{"formula": "tetragonal Sr₄Sb₂O(100) slab", "sg": "I4mm, tetragonal", "case": "4.9 Å thick film", "xc": "DFT-r2SCAN", "surface energy σ [J/m²]": 0.62}
{"formula": "tetragonal NbGeAs", "sg": "P4/nmm, tetragonal", "xc": "DFT-r2SCAN", "length of lattice vector a [angstrom]": 3.586, "c-axis length [angstrom]": 7.944, "ρ_calc [g/cc]": 7.818, "mean nearest-neighbour distance [angstrom]": 2.667, "smallest interatomic separation [angstrom]": 2.536}
{"formula": "orthorhombic Sn₂SSe", "sg": "Pmc2₁, orthorhombic", "case": "atomically thin sheet, number of layers: 4", "xc": "HSE06@PBE", "remark": "doubtful", "CBM depth below vacuum [eV]": 3.66}
{"formula": "hexagonal La₅Si₃O", "sg": "P6₃/mcm, hexagonal", "case": "S(O) defect, 1/4 substitution", "xc": "vdW-DF-cx", "remark": "doubtful: it includes the strain energy of another functional's geometry", "ΔE_sub [eV]": 2.00}
{"formula": "monoclinic Ca₃Pt₄Si₂(010) slab", "sg": "C2/m, monoclinic", "case": "4.2 Å thick film", "xc": "DFT-r2SCAN", "DOS within ~0.2 eV of E_F [states/eV per atom]": 0.433}
{"formula": "monoclinic Mn₂TiS₄(010) slab", "sg": "C2/m, monoclinic", "case": "8.2 Å thick film", "xc": "DFT-HSE06", "DOS within ~0.2 eV of E_F [states/eV per atom]": 0.148, "spin polarization around the Fermi energy [%]": 98.70, "largest single-site spin moment (m_max) [μ_B]": 4.112}
{"formula": "cubic KAg₃ZrSe₄", "sg": "P-43m, cubic", "case": "S(Se) defect, 1/16 substitution", "xc": "PET-OMAD-S (machine-learned potential)", "ΔE_sub [eV]": -0.27}
{"formula": "Ti2Mo2C3", "sg": "R-3m", "case": "B substituting for C (next to 6 Ti), 1 in 12", "xc": "DFT-HSE06", "remark": "doubtful: it includes the strain energy of another functional's geometry", "ΔE_sub [eV]": 1.32}
{"formula": "tetragonal AuCu₂Zn", "sg": "P4/mmm, tetragonal", "case": "Au(Cu) (q = 0) defect, 32-atom cell, chemical potentials of the pure elements", "xc": "DFT-PBEsol", "E_f [eV]": 0.07}
{"formula": "tetragonal MgCdZn₂O₄(100) slab", "sg": "I-4m2, tetragonal", "case": "4.4 Å thick film", "xc": "DFT-r2SCAN", "surface energy σ [J/m²]": 0.72}
{"formula": "SnGeO4", "sg": "Cmmm", "xc": "DFT-r2SCAN", "average volume per atom [Å3/atom]": 10.7}
{"formula": "tetragonal Mg₃Cd₂ZnTe₆", "sg": "P-4m2, tetragonal", "case": "Bi(Te) defect (site 2 of 3), 1/24 substitution", "xc": "r2SCAN+rVV10", "remark": "doubtful", "M_tot per cell [μ_B]": 1, "largest single-site spin moment (m_max) [μ_B]": 0.323}
{"formula": "La3In4Ge", "sg": "I4/mcm", "case": "Tl substituting for In, 1 in 16", "xc": "r2SCAN+SOC", "ΔE_sub [eV]": 0.14}
{"formula": "Sr3Mg3Ga8", "sg": "C2/m", "case": "neutral Sr vacancy (site 1 of 2), 28-atom cell, from the pure elements", "xc": "DFT-HSE06", "remark": "doubtful: it includes the strain energy of another functional's geometry", "E_f [eV]": 2.79}
{"formula": "tetragonal Np₂Rh₂In(100) slab", "sg": "P4/mbm, tetragonal", "case": "11.2 Å thick film", "xc": "PBEsol+D3(BJ)-ATM", "DOS within ~0.2 eV of E_F [states/eV per atom]": 2.766, "spin polarization around the Fermi energy [%]": 75.31, "largest single-site spin moment (m_max) [μ_B]": 3.422}
{"formula": "trigonal Mg₂ZrPt₃", "sg": "P-3m1, trigonal", "case": "V(Pt) (q = 0) defect (next to 5 Mg and 3 Zr), 36-atom cell, chemical potentials of the pure elements", "xc": "DFT-r2SCAN", "E_f [eV]": 1.67}